DFT results

We ran PBEsol on orthorhombic WMoRu5Ag (space group Amm2, #38) (+1.6% biaxial strain in the (001) plane) (remark: doubtful: the average over energy may be far from the value at the Fermi level itself, and can even change the other way) and found that its density of states within about 0.2 eV of the Fermi level is 0.802 states/eV per atom. We ran r²SCAN on rhombohedral Pd3Cu2 (space group R-3m, #166) and found that its density of states within about 0.2 eV of the Fermi level is 0.962 states/eV per atom. We ran HSE12+SOC on Ti2MnRh2AuGa2 (space group P-4m2) (on the lattice of Ti2MnRh2CuGa2) and found that its density of states within about 0.2 eV of the Fermi level is 0.219 states/eV per atom. We ran OFR2 on tetragonal SnZn4Se5 (space group I4/mmm, #139) (at 15 GPa) and found that its density of states within about 0.2 eV of the Fermi level is 0.193 states/eV per atom.